First-principles data

Within B2GP-PLYP-D3(BJ)//ωB97X-D3(BJ), the unimolecular decomposition of CF₃NO(g) to CF₃N(g) and O(g) (parent molecule: trifluoronitrosomethane) (remark: not checked against measurements) is found to have a bond strength (BDE, 0 K) of 4.84 eV.

Within r2SCAN on r2SCAN+rVV10 geometries, one Ar atom in Al₂O₃ glass (at the bottleneck of one simulation cell, centered 2.03 Å from the nearest atom of the unperturbed glass, shortest guest–host contact Ar···Al 2.37 Å) (remark: not checked against measurements; a learned potential made the glass; bonds of the glass change; the gas only turns or shifts at the saddle) is found to have a permeation barrier (highest point on the lowest-barrier path through the glass, relative to the free gas) of 5.00 eV and a diffusion barrier (highest point on the lowest-barrier path through the glass, relative to the lowest-energy site) of 2.98 eV.

the decomposition of surface-bound CCHCHO to surface-bound CCHCO and hydrogen adatom on Ru(0001) was studied in r2SCAN+rVV10//rev-vdW-DF2 (remark: not checked against measurements), where its reaction energy relative to isolated adsorbed species, without coadsorbate interactions equals -0.25 eV.

Within r2SCAN-D4//ωB97X-D3(BJ), the gas-phase dissociative electron attachment e⁻ + Zr(OMe)3(SMe) → Zr(OMe)2(SMe)⁻ + OCH3 (remark: not checked against measurements) is found to have a thermodynamic threshold (T = 0 K) of 4.42 eV.

An O atom (neighbours Ga at 1.87 Å (which has 5 O), In at 2.10 Å (6 O), In at 2.10 Å (5 O); 2.39 Å from the defect) at an O vacancy (charge +2; the missing O was bonded to 3 In and 1 Zn; nearest metals In at 2.4 Å, In at 2.4 Å, In at 2.5 Å, Zn at 2.5 Å and Zn at 3.2 Å) in amorphous In-Ga-Zn oxide (In:Ga:Zn = 4:1:1) was studied in r2SCAN (remark: not checked against measurements; a learned potential made the glass; without the cell's charged background, about 0.2 eV higher per unit of positive charge; with the core hole its sign may differ), where its O 1s binding energy shift without final-state effects, relative to the O average in the defect-free film equals 0.51 eV and its change in the atom's initial-state O 1s binding energy on introducing the defect equals 0.53 eV.

A Sn(Hf) center in monoclinic hafnium oxide (total magnetic moment 1 μB for q = +1 and 0 μB for q = 0) was studied in DD-r2SCAN (remark: the host also self-traps holes; such values missed their lab check), where its vertical optical ionization energy, hole to the valence band, initial charge state +1 equals 1.98 eV.

the adsorbed-state conversion of Ti(NH)F₄ into Ti(HF)NF₃ on (100)-oriented TiN with nitrogen/titanium surface termination was studied in optB88-vdW//rev-vdW-DF2 (remark: this method puts whole depositions too far uphill), where its reaction energy relative to isolated adsorbed species, without coadsorbate interactions equals 1.65 eV.

Within rev-vdW-DF2, the HCOOH/cubic TaN(100) adsorption system (bare surface, distorted) (intact molecule, surface coverage 0.65 nm^-2) (remark: the thin slab distorts; the surface is metastable, as it has a lower form; at best metastable, as a reacted form is lower in r2SCAN+rVV10) is found to have a shortest O_ads–Ta_surf bond distance of 2.10 Å.